Computed values

Q: What does r²SCAN+rVV10 give for the hexagonal CuAlO2(11-20)/SnO2(101) interface?
A: The work of separation is 1.88 J/m^2, the minimum atom–atom distance between film and substrate is 1.76 angstrom and the interface dipole barrier is -1.07 eV.

Q: What does r²SCAN with HSE06 band edges give for Ta3B4/InGaAs2(110) (remark: this method failed its lab check)?
A: The φBn is -0.23 eV and the φBp is 0.75 eV.

Task: estimate the r²SCAN+rVV10 result for the AlTi4N3(0001)/LaInO3(110) interface (remark: this method failed a lab check: work of separation).
Answer: work of separation 3.57 J/m^2

Q: What does r²SCAN+rVV10 give for the AlSb(110)/trigonal SiO2(01-11) interface?
A: The work of separation is 0.70 J/m^2, the minimum atom–atom distance between film and substrate is 1.74 angstrom and the interface dipole barrier is -0.37 eV.

Q: What does r²SCAN with HSE06 band edges give for the ZrO2/Pt3Ni interface (remark: a learned potential made the glass; doubtful)?
A: The φBp is 2.937 eV.

Q: What does r²SCAN+rVV10 give for the Ti5Al2C3(0001)/KErS2(0001) interface?
A: The minimum atom–atom distance between film and substrate is 3.97 angstrom and the interface dipole barrier is 2.86 eV.

Q: What does r²SCAN+rVV10 with HSE06 band edges give for Pnma GdGaO3(110) on R-3m Cs2O(0001) (remark: 4f levels left out)?
A: The band offset VBM(GdGaO3) − VBM(Cs2O) is -3.92 eV and the band offset CBM(GdGaO3) − CBM(Cs2O) is -0.36 eV.

Q: What does r²SCAN+rVV10 give for the Nb3Pt(111)/CaMg2As2(0001) interface?
A: The minimum atom–atom distance between film and substrate is 2.70 angstrom and the interface dipole barrier is 0.91 eV.

Task: estimate the r²SCAN result for PtGe2/β-Ga2O3(010).
Answer: interface energy 1.57 J/m^2

Task: estimate the r²SCAN result for ZrGe2/GaN(0001).
Answer: interface energy 0.90 J/m^2

Task: estimate the r²SCAN+rVV10 result for CuZn(110) on MgTiO3(10−14) (ilmenite structure).
Answer: interface spacing 1.57 angstrom

Q: What does r²SCAN+rVV10 with HSE06 band edges give for P63/mmc Ti3Al(10-10) on P63mc BeO(11-20) (remark: this method failed a lab check: a barrier's change between two metals on one substrate)?
A: The φBn is 4.40 eV and the φBp is 5.20 eV.